Computed values

1. AlMe2Cl adsorbed on hydroxylated monoclinic HfO2(001), with 7.6 bridging OH per nm², coverage 0.95 × 10¹⁴ cm⁻², molecular state: r²SCAN+rVV10 d$_{min}$(Cl_ads-Hf_surf) 2.76 Å, d$_{min}$(Al_ads-O_surf) 1.82 Å, largest change in d(Al–Cl) from the free to the adsorbed molecule 0.153 Å, largest change in d(Al–C) from the free to the adsorbed molecule 0.040 Å